Q: What does r2SCAN meta-GGA give for AgPd2Ca3 (No. 65)?
A: The unscreened plasma energy of the conduction electrons is 4.95 eV, the minimum principal-axis bare plasma energy ħω_p,min is 4.76 eV, the lowest plasmon frequency is 9.96 eV, the negative of the ratio of the real to the imaginary part of the permittivity at 633 nm is 1.9, the absorptance averaged over the solar spectrum in the opaque limit is 30 % and the daylight transmittance of a 10 nm film is 51 %.

Q: What does r2SCAN meta-GGA give for Zr3PSe3 (No. 11)?
A: The unscreened plasma energy of the conduction electrons is 2.96 eV, the minimum principal-axis bare plasma energy ħω_p,min is 1.18 eV, the lowest plasmon frequency is 18.91 eV, the absorptance averaged over the solar spectrum in the opaque limit is 56 %, the daylight transmittance of a 10 nm film is 38 % and the width of the hyperbolic frequency range is 0.32 eV.

Task: estimate the r2SCAN meta-GGA result for 6H-perovskite Os2Ba3LiO9.
Answer: unscreened plasma energy of the conduction electrons 0.55 eV, minimum principal-axis bare plasma energy ħω_p,min 0.45 eV, lowest plasmon frequency 0.48 eV, photon-energy span of the clear window above the plasmon 0.57 eV, absorptance averaged over the solar spectrum in the opaque limit 77 % and daylight transmittance of a 10 nm film 70 %

Q: What does r2SCAN+rVV10 give for MgLa3Ba3Te8 (No. 166)?
A: The unscreened plasma energy of the conduction electrons is 1.93 eV, the lowest plasmon frequency is 0.75 eV, the photon-energy span of the clear window above the plasmon is 1.54 eV, the absorptance averaged over the solar spectrum in the opaque limit is 78 %, the daylight transmittance of a 10 nm film is 79 % and the width of the hyperbolic frequency range is 0.00 eV.

Q: What does r2SCAN meta-GGA give for Rh4DyB4 (No. 137)?
A: The unscreened plasma energy of the conduction electrons is 3.72 eV, the minimum principal-axis bare plasma energy ħω_p,min is 3.14 eV, the negative of the ratio of the real to the imaginary part of the permittivity at 633 nm is 0.02, the absorptance averaged over the solar spectrum in the opaque limit is 43 %, the daylight transmittance of a 10 nm film is 24 % and the average interband ε₂ between 800 and 2500 nm is 32.

Task: estimate the r2SCAN meta-GGA result for Sn2CuSc6 (No. 189).
Answer: unscreened plasma energy of the conduction electrons 2.89 eV, minimum principal-axis bare plasma energy ħω_p,min 1.44 eV, lowest plasmon frequency 13.91 eV, absorptance averaged over the solar spectrum in the opaque limit 50 %, daylight transmittance of a 10 nm film 34 % and width of the hyperbolic frequency range 0.00 eV

Q: What does r2SCAN meta-GGA give for Pd2Ca3Ge4 (No. 12)?
A: The unscreened plasma energy of the conduction electrons is 3.32 eV, the minimum principal-axis bare plasma energy ħω_p,min is 2.37 eV, the lowest plasmon frequency is 13.84 eV, the absorptance averaged over the solar spectrum in the opaque limit is 47 %, the daylight transmittance of a 10 nm film is 34 % and the width of the hyperbolic frequency range is 0.00 eV.

Q: What does r2SCAN meta-GGA give for Sr3Pt2In3 (C2/m)?
A: The unscreened plasma energy of the conduction electrons is 3.91 eV, the minimum principal-axis bare plasma energy ħω_p,min is 3.18 eV, the lowest plasmon frequency is 10.55 eV, the negative of the ratio of the real to the imaginary part of the permittivity at 633 nm is 0.70, the absorptance averaged over the solar spectrum in the opaque limit is 37 % and the daylight transmittance of a 10 nm film is 39 %.